Simulation summary

Ag2TeBr6 [R-3, No. 148] | rVV10 | C33: 26.57 GPa | C44: 8.06 GPa | ν_VRH: 0.333
SnZn2Se4 [I-42m, No. 121] | DFT (PBEsol) | C33: 57.88 GPa | C44: 29.85 GPa | ν_VRH: 0.251 | speed of sound (longitudinal, polycrystalline): 3.447 km/s | transverse wave speed c_T in a polycrystalline solid: 1.986 km/s | θ_D from the mean sound velocity: 224.9 K
Hg2MgS3 [P3m1, No. 156] | CAM-B3LYP | C33: 101.6 GPa | C44: 18.64 GPa | ν_VRH: 0.345 | speed of sound (longitudinal, polycrystalline): 3.936 km/s | transverse wave speed c_T in a polycrystalline solid: 1.913 km/s | θ_D from the mean sound velocity: 218.8 K
Mo7Ir [I4/mmm] | DFT (PBEsol) | C33: 423.6 GPa | C44: 115.1 GPa | ν_VRH: 0.325 | speed of sound (longitudinal, polycrystalline): 6.112 km/s | transverse wave speed c_T in a polycrystalline solid: 3.115 km/s | θ_D from the mean sound velocity: 419.7 K
VTi4C4 [I4/m, No. 87] | DFT (PBEsol) | C33: 476.2 GPa | C44: 131.3 GPa | ν_VRH: 0.215 | speed of sound (longitudinal, polycrystalline): 9.300 km/s | transverse wave speed c_T in a polycrystalline solid: 5.603 km/s | θ_D from the mean sound velocity: 836.9 K
Ru6ZrSi4 [P-6m2, No. 187] | DFT (PBEsol) | C33: 327.2 GPa | C44: 122.7 GPa | ν_VRH: 0.330 | speed of sound (longitudinal, polycrystalline): 6.542 km/s | transverse wave speed c_T in a polycrystalline solid: 3.296 km/s | θ_D from the mean sound velocity: 456.8 K
W2V5Hf [I4/mmm, No. 139] | DFT (PBEsol) | C33: 307.8 GPa | C44: 42.22 GPa | ν_VRH: 0.379 | speed of sound (longitudinal, polycrystalline): 4.959 km/s | transverse wave speed c_T in a polycrystalline solid: 2.192 km/s | θ_D from the mean sound velocity: 302.0 K
MoTiS4 [R3m, No. 160] | HSE06+D3(BJ) | C33: 66.40 GPa | C44: 20.62 GPa | ν_VRH: 0.229
Ga2Sc4CN [P-3m1, No. 164] | DFT (PBEsol) | C33: 207.9 GPa | C44: 63.35 GPa | ν_VRH: 0.225 | speed of sound (longitudinal, polycrystalline): 6.663 km/s | transverse wave speed c_T in a polycrystalline solid: 3.968 km/s | θ_D from the mean sound velocity: 518.5 K
GaMgSrGe2 [I-4m2, No. 119] | HSE06 hybrid DFT | C33: 79.74 GPa | C44: 12.98 GPa | ν_VRH: 0.334 | speed of sound (longitudinal, polycrystalline): 3.984 km/s | transverse wave speed c_T in a polycrystalline solid: 1.988 km/s | θ_D from the mean sound velocity: 235.1 K
Au8Ni [I4/mmm, No. 139] | DFT (PBEsol) | C33: 194.2 GPa | C44: 40.38 GPa | ν_VRH: 0.433 | speed of sound (longitudinal, polycrystalline): 3.387 km/s | transverse wave speed c_T in a polycrystalline solid: 1.162 km/s | θ_D from the mean sound velocity: 155.1 K
ZrHfPt [P4/nmm] | DFT (PBEsol) | C33: 181.8 GPa | C44: 82.33 GPa | ν_VRH: 0.321 | speed of sound (longitudinal, polycrystalline): 4.239 km/s | transverse wave speed c_T in a polycrystalline solid: 2.179 km/s | θ_D from the mean sound velocity: 271.8 K
CdS [P4_2/mnm, No. 136] | DFT (PBEsol) | C33: 97.35 GPa | C44: 13.31 GPa | ν_VRH: 0.398 | speed of sound (longitudinal, polycrystalline): 3.974 km/s | transverse wave speed c_T in a polycrystalline solid: 1.638 km/s | θ_D from the mean sound velocity: 186.0 K [experiment: CdS (P63mc): longitudinal speed of sound 4.5 km/s (single crystal, 300 K, piezoelectrically active mode), transverse speed of sound 1.8 km/s (300 K); CdS (hexagonal, P63mc): Poisson's ratio 0.38 (293 K, polycrystal average from single-crystal data); CdS (wurtzite, P63mc): Debye temperature 215 K (calorimetric, low-temperature limit)]
MoTiZr2N4 [I4/mmm, No. 139] | DFT (PBEsol) | C33: 640.6 GPa | C44: 106.9 GPa | ν_VRH: 0.283 | speed of sound (longitudinal, polycrystalline): 8.137 km/s | transverse wave speed c_T in a polycrystalline solid: 4.473 km/s | θ_D from the mean sound velocity: 672.9 K
Ta2VB2 [P4/mbm, No. 127] | DFT (PBEsol) | C33: 513.8 GPa | C44: 237.8 GPa | ν_VRH: 0.201 | speed of sound (longitudinal, polycrystalline): 6.668 km/s | transverse wave speed c_T in a polycrystalline solid: 4.079 km/s | θ_D from the mean sound velocity: 594.7 K
Cu2Ca2AsSb [P-6m2, No. 187] | DFT (PBEsol) | C33: 70.46 GPa | C44: 34.80 GPa | ν_VRH: 0.240 | speed of sound (longitudinal, polycrystalline): 4.679 km/s | transverse wave speed c_T in a polycrystalline solid: 2.737 km/s | θ_D from the mean sound velocity: 327.6 K
Cu4PtRh [P4/mmm, No. 123] | DFT (PBEsol) | C33: 207.2 GPa | C44: 124.0 GPa | unscreened plasma energy averaged over polarisation directions: 5.727 eV | in-plane Drude plasma frequency: 6.320 eV | free-carrier plasma energy in the c direction: 4.302 eV | (ρλ)_avg over directions: 7.818 10⁻¹⁶ Ω m²
Al3GaSc2P6 [P31m, No. 157] | DFT (PBEsol) | C33: 103.0 GPa | C44: 19.70 GPa | highest Γ-point phonon frequency of the simulation cell: 397.2 1/cm | ν_VRH: 0.372 | speed of sound (longitudinal, polycrystalline): 6.289 km/s | transverse wave speed c_T in a polycrystalline solid: 2.837 km/s
Ru6NbTi [P4/mmm, No. 123] | DFT (PBEsol) | C33: 389.2 GPa | C44: 161.1 GPa | ν_VRH: 0.312 | speed of sound (longitudinal, polycrystalline): 6.363 km/s | transverse wave speed c_T in a polycrystalline solid: 3.327 km/s | θ_D from the mean sound velocity: 459.4 K
SnIn2SrO6 [R3, No. 146] | DFT (PBEsol) | C33: 187.3 GPa | C44: 50.96 GPa | ν_VRH: 0.331 | speed of sound (longitudinal, polycrystalline): 5.700 km/s | transverse wave speed c_T in a polycrystalline solid: 2.866 km/s | θ_D from the mean sound velocity: 401.2 K
Sc3As2S [P-3m1, No. 164] | DFT (PBEsol) | C33: 158.9 GPa | C44: 81.26 GPa | ν_VRH: 0.229 | speed of sound (longitudinal, polycrystalline): 6.243 km/s | transverse wave speed c_T in a polycrystalline solid: 3.701 km/s | θ_D from the mean sound velocity: 458.2 K
CsGeSbI6 [P312, No. 149] | DFT (PBEsol) | C33: 10.21 GPa | C44: 3.94 GPa | ν_VRH: 0.344 | speed of sound (longitudinal, polycrystalline): 1.872 km/s | transverse wave speed c_T in a polycrystalline solid: 0.913 km/s | θ_D from the mean sound velocity: 83.78 K
Z-phase TaCrN [P4/nmm] | HSE06 hybrid DFT | C33: 555.8 GPa | C44: 156.1 GPa | ν_VRH: 0.240 | speed of sound (longitudinal, polycrystalline): 6.989 km/s | transverse wave speed c_T in a polycrystalline solid: 4.088 km/s | θ_D from the mean sound velocity: 609.0 K
Al2Co3Nb [P4/mmm, No. 123] | HSE06 hybrid DFT | C33: 367.5 GPa | C44: 141.8 GPa | ν_VRH: 0.253 | speed of sound (longitudinal, polycrystalline): 7.142 km/s | transverse wave speed c_T in a polycrystalline solid: 4.105 km/s | θ_D from the mean sound velocity: 593.7 K
W2ZrSi2 [P4/mbm, No. 127] | DFT (PBEsol) | C33: 278.5 GPa | C44: 101.8 GPa | ν_VRH: 0.364 | speed of sound (longitudinal, polycrystalline): 5.113 km/s | transverse wave speed c_T in a polycrystalline solid: 2.365 km/s | θ_D from the mean sound velocity: 318.4 K
MgPb4Se5 [R-3m, No. 166] | DFT (PBEsol) | C33: 82.91 GPa | C44: 42.69 GPa | ν_VRH: 0.282 | speed of sound (longitudinal, polycrystalline): 3.479 km/s | transverse wave speed c_T in a polycrystalline solid: 1.918 km/s | θ_D from the mean sound velocity: 212.6 K
PdNb6W [I4/mmm, No. 139] | DFT (PBEsol) | C33: 300.4 GPa | C44: 66.53 GPa | ν_VRH: 0.353 | speed of sound (longitudinal, polycrystalline): 5.336 km/s | transverse wave speed c_T in a polycrystalline solid: 2.545 km/s | θ_D from the mean sound velocity: 331.8 K
Mo2Ti2N3 [I4/mmm, No. 139] | HSE06 hybrid DFT | C33: 677.3 GPa | C44: 143.2 GPa | ν_VRH: 0.250 | speed of sound (longitudinal, polycrystalline): 8.795 km/s | transverse wave speed c_T in a polycrystalline solid: 5.079 km/s | θ_D from the mean sound velocity: 767.6 K
ordered ReS0.75Se1.25 [P3m1, No. 156] | rVV10 | C33: 62.50 GPa | C44: 12.53 GPa | ν_VRH: 0.298
In4NPAs2 [P-42m, No. 111] | DFT-LDA | C33: 102.2 GPa | C44: 36.36 GPa | ν_VRH: 0.329 | empirically estimated Vickers hardness: 4.374 GPa | speed of sound (longitudinal, polycrystalline): 4.427 km/s | transverse wave speed c_T in a polycrystalline solid: 2.233 km/s
hcp Pd [P6_3/mmc, No. 194] | r2SCAN meta-GGA | C33: 272.4 GPa | C44: 25.31 GPa | ν_VRH: 0.419 | speed of sound (longitudinal, polycrystalline): 4.390 km/s | transverse wave speed c_T in a polycrystalline solid: 1.636 km/s | θ_D from the mean sound velocity: 223.9 K [experiment: Pd (fcc, Fm-3m): Poisson's ratio 0.394, longitudinal speed of sound 4540 m/s, or 4.54 km/s (293 K), transverse speed of sound 1900 m/s; Pd (phase not stated): Debye temperature 274 K (mostly from low-temperature calorimetry)]
K2TeO4 [I4/mmm, No. 139] | DFT (PBEsol) | C33: 102.2 GPa | C44: 19.89 GPa | ν_VRH: 0.253 | speed of sound (longitudinal, polycrystalline): 5.425 km/s | transverse wave speed c_T in a polycrystalline solid: 3.120 km/s | θ_D from the mean sound velocity: 417.7 K